ωB97M-V//r2SCAN+rVV10 gives the etch step Cl2(g) → Cl (on 1 O) + Cl (on 1 Ti) (Cl2 breaking its Cl-Cl bond) on bare r-TiO₂(110) (r = rutile) (1.15 nm² cell) (remark: not checked against measurements; sensitive to the slab's thickness) a barrier height measured from the adsorbed state of 1.19 eV, a transition-state energy relative to the separated reactants of 0.61 eV, an activation energy of the reverse reaction of 1.32 eV and an overall activation energy, taken as the largest climb from any state to a later one of 1.19 eV.

rev-vdW-DF2//r2SCAN+rVV10 predicts that the reaction O-H* + SiMe3(NEt2) → O-SiMe3* + HNEt2 (SiMe3(NEt2) = (diethylamino)trimethylsilane) on model SiOCH: methylated a-SiO₂, 2.8 Si-CH₃ nm⁻², 1.4 OH nm⁻² (1.45 nm² cell) (remark: r2SCAN+rVV10 missed its lab check on barriers; one patch of a glass that a learned potential made; the slab may have a lower form) has a barrier height measured from the adsorbed state of 0.46 eV and a transition-state energy relative to the separated reactants of -0.36 eV.

ωB97M-V//r2SCAN+rVV10 predicts that the ligand transfer O* + NbCl5 → O-NbCl4* + Cl*, which hands Cl to a top Zr atom (originally bonded to 6 O) on bare monoclinic ZrO2(-111) (1.33 nm² cell) (remark: not checked against measurements; a higher saddle may lie on the way) has a barrier height measured from the adsorbed state of 0.39 eV, a transition-state energy relative to the separated reactants of -3.25 eV and an activation energy of the reverse reaction of 0.75 eV.

r2SCAN+rVV10 predicts that the reaction H* + H* → H2(g) (recombinative desorption; both atoms leave one Ge atom) with both atoms from the first of two neighbouring top atoms that aren't dimerised (GeH-H and GeH-H) on H-passivated Ge(001)-(2×1) with +1.5% biaxial in-plane strain (2.64 nm² cell) (remark: this method missed its lab check on barriers) has a forward reaction barrier, E_a,fwd of 1.66 eV and a reverse barrier height with respect to the products in their adsorbed state of 0.66 eV.

optB88-vdW//r2SCAN+rVV10 gives the reaction ethanedithiol → C2H5S2* + H* (by S-H scission, with the H going to the surface's N; ethanedithiol = 1,2-ethanedithiol) on bare TiN(100) (1.16 nm² cell) (remark: r2SCAN+rVV10 missed its lab check on barriers; its electronic state is in doubt) a barrier height measured from the adsorbed state of 0.23 eV.

r2SCAN+rVV10 predicts that the reaction PhSH → S* + C6H5* + H* (in which further bonds part too; PhSH = benzenethiol) on bare Mo(110) surface (1.12 nm² cell) (remark: this method missed its lab check on barriers) has a barrier height measured from the adsorbed state of 0.54 eV and a transition-state energy relative to the separated reactants of -3.26 eV.

ωB97M-V//r2SCAN+rVV10 predicts that the reaction PH2(tBu) → PH(tBu)* + H* (opening one of the surface's Si-Si bonds; PH2(tBu) = (tert-butyl)phosphine) on Si(100)-(2×1), with one Cl on each dimer atom (1.18 nm² cell) (remark: r2SCAN+rVV10 missed its lab check on barriers) has a barrier height measured from the adsorbed state of 1.67 eV and a transition-state energy relative to the separated reactants of 1.34 eV.

r2SCAN+rVV10 gives the etch step HBr(g) → Br (on 1 Hf) + H (on 1 O) (HBr splitting its H-Br bond, starting over Hf and O) on hydroxylated monoclinic HfO₂ (1̄11) surface with 2.3 terminal OH/nm² and 2.3 bridging OH/nm² (1.31 nm² cell) (remark: not checked against measurements; no saddle was found; the barrier from the intact adsorbed state is unknown) an activation barrier relative to the initial state of 0.00 eV.

RPBE//r2SCAN+rVV10 predicts that the reaction MeSH → CH3S* + H* (MeSH = methanethiol) on bare Ru(0001) surface (1.01 nm² cell) (remark: r2SCAN+rVV10 missed its lab check on barriers) has a barrier height measured from the adsorbed state of 0.19 eV and a transition-state energy relative to the separated reactants of -0.52 eV.

rev-vdW-DF2//r2SCAN+rVV10 predicts that the reaction H* + H* → H2(g) (recombinative desorption) at neighbouring atoms of two dimers in one row (Si-H and Si-H) on H-covered Si(001)-(2×1) with one Sn atom as the other half of the first atom's dimer (2.36 nm² cell) (remark: r2SCAN+rVV10 missed its lab check on barriers) has a forward reaction barrier, E_a,fwd of 2.09 eV, a reverse barrier height with respect to the products in their adsorbed state of -0.08 eV and an overall kinetic barrier for reaction and desorption (largest cumulative climb between any state and a later one) of 2.24 eV.

optB88-vdW//r2SCAN+rVV10 predicts that the reaction Ru(chd)(CO)3 → Ru(chd)(CO)2* + CO (Ru(chd)(CO)3 = tricarbonyl(1,3-cyclohexadiene)ruthenium) on Cu₂O(100) surface bearing 5.6 bridging OH groups per nm², representing the native oxide of copper (1.43 nm² cell) (remark: r2SCAN+rVV10 missed its lab check on barriers) has a barrier height measured from the adsorbed state of 1.17 eV and a transition-state energy relative to the separated reactants of 0.37 eV.

HSE06-D3(BJ)//r2SCAN+rVV10 gives the reaction O-H* + SiMe3(OMe) → O-SiMe3* + MeOH (first ligand exchange) on hydroxylated (0001) surface of α-Al₂O₃ with a bridging OH density of 15.3 nm⁻² (1.37 nm² cell) (remark: r2SCAN+rVV10 missed its lab check on barriers) a ΔE‡ (from the adsorbed state) of 1.59 eV, a transition-state energy relative to the separated reactants of 0.79 eV, a reverse barrier height with respect to an intermediate of 0.20 eV and an overall kinetic barrier for reaction and desorption (largest cumulative climb between any state and a later one) of 2.24 eV.

HSE06-D3(BJ)//r2SCAN+rVV10 predicts that the reaction C2H5O* → C2H4O + H* at a full inhibitor layer of ethanol (bound by EtOH + OH* → C2H5O* + H2O; 3.4 per nm²) on a-WO₃ surface (4.1 OH nm⁻²) representing the native oxide of tungsten (1.46 nm² cell) (remark: r2SCAN+rVV10 missed its lab check on layers' densities and losses; its electronic state is in doubt; may be too low, as electrons probably enter the slab's coarsely sampled conduction band; one patch of a glass that a learned potential made) has an activation energy (E_act) of 2.38 eV, a ΔE_rxn to the adsorbed products of 2.15 eV, an energy of reaction to the separated products of 2.91 eV and a byproduct desorption energy, E_des of 0.77 eV.

rev-vdW-DF2//r2SCAN+rVV10 gives the reaction C3H7Cl2Si* → C3H7* + Cl2Si* at a full inhibitor layer of trichloro(propyl)silane (bound by Si(nPr)Cl3 → SiC3H7Cl2* + Cl*; 2.0 per nm²) on bare Cu(111) surface (1.48 nm² cell) (remark: r2SCAN+rVV10 missed its lab check on layers' densities and losses; an unconfirmed saddle) an activation energy (E_act) of 1.49 eV.

r2SCAN+rVV10 gives the reaction N-H* + Ru(dmpd)2 → N-Ru(dmpd)* + Hdmpd (Ru(dmpd)2 = bis(2,4-dimethylpentadienyl)ruthenium) on AlN(0001), with NH2 on three in four of the top Al atoms and NH3 on the rest (1.00 nm² cell) (remark: this method missed its lab check on barriers; a lower path may exist; the polar slab has an unscreened field) a barrier height measured from the adsorbed state of 2.68 eV and a transition-state energy relative to the separated reactants of 1.95 eV.

r2SCAN+rVV10 predicts that the reaction Ga(CH3)3(g) + H* → Ga(CH3)2* + CH4(g) (exchange with a surface group; the molecule's C atom bonds to the surface group's H atom, and the rest of the molecule stays on the surface) at a surface P atom on InP(001) 2×2 surface under H coverage (one H on each dimer, 1.39 nm² cell) (remark: not checked against measurements) has a ΔE‡ (from the adsorbed state) of 0.96 eV, a transition-state energy relative to the separated reactants of 0.00 eV and a reverse barrier height with respect to the products in their adsorbed state of 1.28 eV.